tetragonal CuAu2TaTe4 (P-42c), (001)-oriented surface by r²SCAN (remark: may be polar) -> γ_surf 0.4 J/m^2
orthorhombic V2Mn5Co2Al3 (Immm), (100)-oriented surface by r²SCAN -> γ_surf 2.2 J/m^2
cubic Na3AgGeTe4 (P-43n), (211)-oriented surface by r2SCAN+rVV10 (remark: perhaps lowered by a distortion) -> γ_surf 0.3 J/m^2
monoclinic Y4ZrRuRhN (C2), (110)-oriented surface by r²SCAN -> γ_surf 1.3 J/m^2
triclinic BiOF2 (P-1), (101)-oriented surface by r2SCAN+rVV10 -> γ_surf 0.3 J/m^2
hexagonal Rh3PbSn2 (P-62m), (11-21)-oriented surface by r²SCAN -> γ_surf 1.4 J/m^2
monoclinic Pt6Si5 (P21/m), (102)-oriented surface by r²SCAN -> γ_surf 1.6 J/m^2
Cs2TiTe3 (Cmcm), (100) surface by r2SCAN+rVV10 -> γ_surf 0.2 J/m^2
tetragonal Ru2B (P42/mnm), (210)-oriented surface by r²SCAN -> γ_surf 1.5 J/m^2
SrCa2PbTe4 (P4/mmm), (100) surface by r2SCAN+rVV10 -> γ_surf 0.4 J/m^2
cubic SbBr4 (P-43m), (100)-oriented surface by r2SCAN+rVV10 -> γ_surf 0.1 J/m^2
rhombohedral ZnAl10O16 (R3m), (11-20)-oriented surface by r²SCAN -> γ_surf 1.9 J/m^2
tetragonal Al2SbAs (I-42d), (110)-oriented surface by r2SCAN+rVV10 -> γ_surf 0.8 J/m^2
rhombohedral BaLaNb2O3N3 (R3), (0001)-oriented surface by r²SCAN -> γ_surf 1.3 J/m^2
hexagonal Cs3Ag (P-6m2), (10-10)-oriented surface by r²SCAN -> γ_surf 0.1 J/m^2
monoclinic AgAlSeS (Cc), (110)-oriented surface by r²SCAN -> γ_surf 0.4 J/m^2